DFT results

Compound  Symmetry  System  Method  Result
K3Os(SO2)(CN)4·H2O  P-1  (100) surface, ending in half a plane of K over H  r2SCAN+rVV10  calculated electronic band gap of the surface 2.64 eV
GeInO₆Sb (110) surface  P4₂nm  outermost layer 2 O, subsurface O  DFT (r2SCAN)  outward shift δz of outer O atoms with respect to mid-slab 0.03 angstrom
C₁₄H₁₀Li₂O₆ (001) surface  P2₁/c  outermost layer H, subsurface H, H and O  r2SCAN+rVV10  outward shift δz of outer H atoms with respect to mid-slab -0.03 angstrom
La3MnGa5O14  P321  (10-10) surface, ending in O over La, from the bulk band edges  r2SCAN+U  VBM depth below vacuum 6.6 eV